DFT results

compound	symmetry	method	result
LaSi3	Cmcm	r²SCAN	La 5d PDOS at EF (states/eV/La atom) 0.46; La 4f PDOS at EF (states/eV/La atom) 0.064; Si 3p PDOS at EF (states/eV/Si atom) 0.26
Mg3AuGa	C2/m	r²SCAN	Au 5d PDOS at EF (states/eV/Au atom) 0.052; Ga 4s PDOS at EF (states/eV/Ga atom) 0.098; Ga 4p PDOS at EF (states/eV/Ga atom) 0.49
PtLa7Br12	R-3	r2SCAN+rVV10	La 5d PDOS at EF (states/eV/La atom) 0.49; La 4f PDOS at EF (states/eV/La atom) 0.068; Pt 5d PDOS at EF (states/eV/Pt atom) 0.11; Br 4p PDOS at EF (states/eV/Br atom) 0.023
In3AgRh2La3	P-62m	r²SCAN	La 5d PDOS at EF (states/eV/La atom) 0.74; La 4f PDOS at EF (states/eV/La atom) 0.11; Rh 4d PDOS at EF (states/eV/Rh atom) 0.39; Ag 4d PDOS at EF (states/eV/Ag atom) 0.063; In 5s PDOS at EF (states/eV/In atom) 0.037; In 5p PDOS at EF (states/eV/In atom) 0.67
InNi4La2Ge3	P-4m2	r²SCAN	La 5d PDOS at EF (states/eV/La atom) 0.75; La 4f PDOS at EF (states/eV/La atom) 0.080; Ni 3d PDOS at EF (states/eV/Ni atom) 0.70; In 5s PDOS at EF (states/eV/In atom) 0.041; In 5p PDOS at EF (states/eV/In atom) 0.44; Ge 4s PDOS at EF (states/eV/Ge atom) 0.030
DySb	Pm-3m	r2SCAN+rVV10	Dy 5d PDOS at EF (states/eV/Dy atom) 0.57; Sb 5s PDOS at EF (states/eV/Sb atom) 0.011; Sb 5p PDOS at EF (states/eV/Sb atom) 0.31
AuPt9Cr2	P4/mmm	r²SCAN	Cr 3d PDOS at EF (states/eV/Cr atom) 1.44; Pt 5d PDOS at EF (states/eV/Pt atom) 1.14; Au 5d PDOS at EF (states/eV/Au atom) 0.33
Ba2CaAuO6	Fm-3m	r²SCAN	Ba 5d PDOS at EF (states/eV/Ba atom) 0.10; Ca 3d PDOS at EF (states/eV/Ca atom) 0.025; Au 5d PDOS at EF (states/eV/Au atom) 0.96; O 2p PDOS at EF (states/eV/O atom) 1.17
Cu2Tl2GeTe4	Fmm2	r2SCAN+rVV10	Te 5p PDOS at EF (states/eV/Te atom) 0.022
GaCo5Zr2B2	P4/mbm	r²SCAN	Zr 4d PDOS at EF (states/eV/Zr atom) 0.27; Co 3d PDOS at EF (states/eV/Co atom) 0.45; Ga 4s PDOS at EF (states/eV/Ga atom) 0.025; Ga 4p PDOS at EF (states/eV/Ga atom) 0.14; B 2p PDOS at EF (states/eV/B atom) 0.16
Zr3Y	P6_3/mmc	r²SCAN	Y 4d PDOS at EF (states/eV/Y atom) 0.42; Zr 4d PDOS at EF (states/eV/Zr atom) 0.68
Y3Zn2Al	P-3m1	r²SCAN	Y 4d PDOS at EF (states/eV/Y atom) 1.13; Zn 3d PDOS at EF (states/eV/Zn atom) 0.020; Al 3p PDOS at EF (states/eV/Al atom) 0.20